{"compound": "a free-standing (100) film of 6 cation layers cut from non-polar orthorhombic (Pbcn) HfO2", "system": "indexed on a 4.9 × 5.7 × 5.2 Å cell, at +1.5% biaxial strain, bare", "method": "one-shot HSE06 on r2SCAN+rVV10 orbitals and geometries", "remark": "this method missed its lab check; the k-mesh can miss a band edge", "ionization energy (IE) from the bulk VBM to the mean vacuum level of the two faces [eV]": 8.86}
{"compound": "a free-standing (001) film of 6 cation layers cut from polar orthorhombic (Pca21) Hf0.5Zr0.5O2", "system": "polar axis c, Hf and Zr in alternate planes, with 1 × (O added as a peroxide) on each face per 26 Å² cell, faces named by its polarization as cut", "method": "HSE06 on r2SCAN+rVV10 geometries", "remark": "not checked against measurements; the film left that phase as it relaxed, and what it became depends on the search; the k-mesh can miss a band edge", "ionisation energy of the positively polarised face [eV]": 7.90, "ionization potential (IP) of the negative polar face [eV]": 7.90, "electron affinity χ of the positively poled surface [eV]": 2.77, "E_vac − E_CBM at the negative polar face [eV]": 2.77, "calculated energy band gap (counting any surface states) [eV]": 5.13}
{"compound": "freestanding (110)-oriented tetragonal ZrO2 (P42/nmc) thin film with a thickness of 2 cation layers", "system": "2 adsorbed H2O per face per 26 Å² surface unit cell, indices based on a 3.6 × 3.6 × 5.2 Å unit cell", "method": "HSE06 on r2SCAN+rVV10 geometries", "remark": "not checked against measurements; sensitive to the arrangement of H; the k-mesh can miss a band edge", "two-surface average ionization energy (IE) [eV]": 6.53, "average electron affinity (EA) of the top and bottom surfaces [eV]": 0.79, "calculated energy band gap (counting any surface states) [eV]": 5.74}
{"compound": "isolated slab with 6 metal-atom layers built from bulk ferroelectric Pca21 HfO2 in the (001) orientation", "system": "polar axis along c, 1×2 supercell (52 Å²) with 2 OH⁻ adsorbed on the positive surface and 2 H⁺ on the negative surface, 2 Sm substituting for Hf and 1 oxygen vacancy, dopants in the outermost cation layer of the positive polar surface", "method": "one-shot HSE06 on r2SCAN+rVV10 orbitals and geometries", "remark": "not checked against measurements; includes a lasting rearrangement of the host; sensitive to the arrangement of H; the k-mesh can miss a band edge; 4f levels left out", "ionisation energy of the positively polarised face [eV]": 6.99, "ionization potential (IP) of the negative polar face [eV]": 6.23, "electron affinity χ of the positively poled surface [eV]": 2.10, "E_vac − E_CBM at the negative polar face [eV]": 1.33, "calculated energy band gap (counting any surface states) [eV]": 4.90}